SrRuTeO6 (P312) (-1.5% biaxial strain parallel to (0001)) was studied in r2SCAN, where its largest atomic spin magnetic moment equals 1.287 μ_B, its E_strained − E_unstrained equals 5.917 meV/atom and its average in-plane stress (σxx + σyy)/2 (tensile > 0) equals -4.486 GPa.
Within PBEsol+DMFT, Ni8Cd (I4/mmm) is found to have a maximum dynamically screened moment of a d shell in the paramagnetic state of 0.307 μ_B, a maximum equal-time d-shell moment of 1.026 μ_B and an effective mass enhancement of 2.322.
Within LAK, cubic AlN (F-43m) (under an applied pressure of 6 GPa) (remark: doubtful) is found to have a hole conductivity effective mass (directional harmonic mean) of 0.725 m0.
Within AM05, Sr2AlNbO6 (Fm-3m) (+3% biaxial strain parallel to (001)) (remark: doubtful) is found to have a hole conductivity effective mass (directional harmonic mean) of 1.195 m0.